Simulation summary

A top Mn atom (originally bonded to 5 Cl) carrying 2 THF on MnCl2(10-14) (1.58 nm² cell) was studied in r2SCAN+rVV10 (remark: a state may be metastable), where its QTAIM charge of the Mn atom equals 1.49 e, its total Bader charge on the ligands equals 0.05 e, its displacement of the Mn atom away from the surface equals 0.79 Å, its shortest Mn–surface bond length equals 2.46 Å and its number of unbroken bonds between the Mn atom and the surface equals 3.